{"formula": "zinc-blende Zn0.67Mg0.33O doped with 8.33% Li on the cation sublattice and compensated by 4.17% vacancies on the O sublattice", "case": "zero external stress, random alloy modelled by one Zn28Mg16Li4O46 SQS", "xc": "r²SCAN", "remark": "not checked against measurements", "energy above the wurtzite phase [meV per formula unit]": 35.8}
{"formula": "Zn+Si co-substituted rocksalt Al0.67Sc0.33N (cation-site fractions: 8.33% Zn, 8.33% Si)", "case": "zero external stress, random alloy modelled by one Al24Sc16Si4Zn4N48 SQS", "xc": "PBEsol", "remark": "the same calculation in r2SCAN+rVV10 missed its lab check", "energy above the wurtzite phase [meV per formula unit]": 108.3}
{"formula": "layered hexagonal (held flat) AlN with As on 2.08% of the anion sites", "case": "stress-free, Al48N47As cell", "xc": "r²SCAN", "remark": "not checked against measurements", "energy above the wurtzite phase [meV per formula unit]": 259.2}
{"formula": "(In, Gd) co-doped layered hexagonal AlN with 12.5% In and 12.5% Gd on the cation sites, layers held flat", "case": "zero external stress, random alloy modelled by one Al36In6Gd6N48 SQS", "xc": "PBEsol", "remark": "not checked against measurements", "energy above the wurtzite phase [meV per formula unit]": 233.4}
{"formula": "layered hexagonal (held flat) AlN with P on 4.17% of the anion sites", "case": "σ = 0, Al48P2N46 supercell", "xc": "LDA", "remark": "not checked against measurements", "energy above the wurtzite phase [meV per formula unit]": 255.2}
{"formula": "B3-type AlN with cation-site occupancies of 4.17% B and 4.17% Gd", "case": "zero external stress, random alloy modelled by one Al44B2Gd2N48 SQS", "xc": "HSE06 on r2SCAN+rVV10 geometries", "remark": "not checked against measurements", "energy above the wurtzite phase [meV per formula unit]": 58.5}
{"formula": "rocksalt (RS) Al0.67Sc0.33N supercell with substitutional doping of 8.33 Zn per 100 cations and 8.33 O per 100 anions", "case": "zero external stress, random alloy modelled by one Al28Sc16Zn4N44O4 SQS", "xc": "PBEsol", "remark": "the same calculation in r2SCAN+rVV10 missed its lab check", "energy above the wurtzite phase [meV per formula unit]": 58.6}
{"formula": "(Zn, Si) co-doped layered hexagonal Al0.75Sc0.25N with 4.17% Zn and 4.17% Si on the cation sites, layers held flat", "case": "zero external stress, random alloy modelled by one Al32Sc12Si2Zn2N48 SQS", "xc": "PBEsol", "remark": "not checked against measurements", "energy above the wurtzite phase [meV per formula unit]": 91.7}
{"formula": "h-BN-like ZnS with 50% Cd substitution on the cation sublattice, layers constrained to be planar", "case": "zero external stress, random alloy modelled by one Zn24Cd24S48 SQS", "xc": "r2SCAN+rVV10", "remark": "not checked against measurements", "energy above the wurtzite phase [meV per formula unit]": 254.9}
{"formula": "layered hexagonal (held flat) AlN with Mg on 12.5% of the cation sites and Hf on 12.5% of the cation sites, with the dopants confined to every second basal plane", "case": "σ = 0, Al36Mg6Hf6N48 supercell", "xc": "r²SCAN", "remark": "not checked against measurements", "energy above the wurtzite phase [meV per formula unit]": 149.3}
{"formula": "B3-type ZnO with cation-site occupancies of 8.33% Li and 8.33% Sc", "case": "zero external stress, random alloy modelled by one Zn40Li4Sc4O48 SQS", "xc": "PBEsol", "remark": "not checked against measurements", "energy above the wurtzite phase [meV per formula unit]": 8.5}
{"formula": "Zn+Ge co-substituted rocksalt AlN (cation-site fractions: 25% Zn, 25% Ge)", "case": "zero external stress, random alloy modelled by one Al24Zn12Ge12N48 SQS", "xc": "r²SCAN", "remark": "the same calculation in r2SCAN+rVV10 missed its lab check", "energy above the wurtzite phase [meV per formula unit]": 603.0}
{"formula": "B3-type Al0.75Sc0.25N with cation-site occupancies of 8.33% Zn and 8.33% Zr", "case": "zero external stress, random alloy modelled by one Al28Sc12Zr4Zn4N48 SQS", "xc": "r²SCAN", "remark": "not checked against measurements", "energy above the wurtzite phase [meV per formula unit]": 102.3}
{"formula": "(Mg, Si) co-doped layered hexagonal Al0.75Sc0.25N with 4.17% Mg and 4.17% Si on the cation sites, layers held flat", "case": "zero external stress, random alloy modelled by one Al32Sc12Si2Mg2N48 SQS", "xc": "LDA", "remark": "not checked against measurements", "energy above the wurtzite phase [meV per formula unit]": 69.4}
{"formula": "zincblende AlN with 2.08% of the cations replaced by Ti and 2.08% of the anions by C", "case": "zero external stress, random alloy modelled by one Al47TiCN47 SQS", "xc": "HSE06 on r2SCAN+rVV10 geometries", "remark": "not checked against measurements", "energy above the wurtzite phase [meV per formula unit]": 54.0}
{"formula": "Li+Al co-substituted rocksalt ZnO (cation-site fractions: 4.17% Li, 4.17% Al)", "case": "zero external stress, random alloy modelled by one Zn44Li2Al2O48 SQS", "xc": "PBEsol", "remark": "the same calculation in r2SCAN+rVV10 missed its lab check", "energy above the wurtzite phase [meV per formula unit]": 193.7}